## otherwise clean silicon (001)-(2×1) surface, reaction H* + H* → H2(g) (recombinative desorption) at the two atoms of one dimer (Si-H and Ge-H), surface cell area 2.36 nm²
r²SCAN+rVV10 results
remark: other bonds change too; the surface rearranged as it relaxed
d(H–H) at the TS (bond formed): 1.05 Å
TS bond length of the Si–H bond that is cleaved: 1.63 Å
TS bond length of the Ge–H bond that is cleaved: 2.07 Å
lower-bound estimate of the transition structure's imaginary frequency: 958 cm^-1

## (101) surface of α-cristobalite SiO2 with 4.9 Q³ silanols per nm², reaction O-GaMe2* + H → O-GaMe(CH2)* + H2 (hydrogen abstraction by a radical; following O-H* + GaMe3 → O-GaMe2* + CH4; the grafted Ga is bonded to one O and one OH of the surface), 1.63 nm² surface cell
r²SCAN+rVV10 results
H-H distance at the transition state (a bond that the reaction forms): 0.92 Å
TS bond length of the scissile C-H bond: 1.37 Å
lower bound on the imaginary barrier frequency ω‡: 1091 cm^-1

## H-passivated Si(001)-(2×1), reaction H* + H* → H2(g) (recombinative desorption) at facing atoms of two dimer rows (Si-H and Si-H), surface cell area 2.36 nm²
r²SCAN+rVV10 results
d(H–H) at the TS (bond formed): 0.92 Å
R(Si-H) in the transition-state geometry, shorter of the two bonds broken: 2.07 Å
TS bond length of the longer of the two Si–H bonds that are cleaved: 2.07 Å
lower-bound estimate of the transition structure's imaginary frequency: 661 cm^-1